DFT results

O vacancy with added N near the amorphous Al2O3/amorphous InGaZn4O7 interface (2.2 Å deep in a-InGaZn4O7, measured from interface 1) was studied in HISS (remark: one site in one model; the same calculation in HSE06 missed its lab check), where its thermodynamic charge-state transition energy (0/-1) measured from the valence band top of amorphous InGaZn4O7 equals 2.32 eV.

Within HISS, complex of one oxygen vacancy and 2 hydrogen atoms near the a-HfO2/a-InGaZn4O7 interface (0.6 Å deep in a-InGaZn4O7, measured from interface 1) (remark: one site in one model; a metastable level in HSE06; the same calculation in HSE06 missed its lab check) is found to have a thermodynamic charge-state transition energy (+1/0) measured from the valence band top of amorphous InGaZn4O7 of 2.36 eV.